Computed values

Compound	Space group	Functional	Remark	Mixing energy relative to FeIr3 and CrIr3 in the Pm-3m structure [meV per atom]
CrFe2Ir9	P-3m1	PBEsol+SOC	doubtful: it includes the strain energy of another functional's geometry	-3.462